Simulation summary

With r²SCAN, we obtain for Pd3In2Bi4 in P4/mmm a net magnetic moment μ of 0.00 μB per atom.